{"compound": "a single Ru adatom on Mo(110) with W in a quarter of its top layer", "method": "RPBE", "remark": "not checked against measurements; the added element's arrangement is assumed", "hopping diffusion barrier in the easiest direction [eV]": 0.837}
{"compound": "isolated W adatom on Cu(100) under 1.5% biaxial compressive strain", "method": "DFT (PBEsol)", "remark": "not checked against measurements; functionals disagree on its spin", "hopping diffusion barrier in the easiest direction [eV]": 0.809, "barrier for exchange with a surface atom [eV]": 0.719}
{"compound": "single ruthenium adatom on ruthenium (0001) with silicon on a quarter of the top-layer lattice sites", "method": "DFT (PBEsol)", "remark": "not checked against measurements; the added element's arrangement is assumed", "hopping diffusion barrier in the easiest direction [eV]": 1.015, "barrier for exchange with a surface atom [eV]": 1.072}